{"compound": "MnCo3", "space_group": "P4/mmm", "system": "-1% biaxial strain in the (001) plane", "method": "revPBE", "cell volume per atom [Å³ per atom]": 12}
{"compound": "H6 Na3 O7 Ta1", "space_group": "No. 146", "method": "MACE-MPA-0 (machine-learned potential)", "B_0 [GPa]": 35}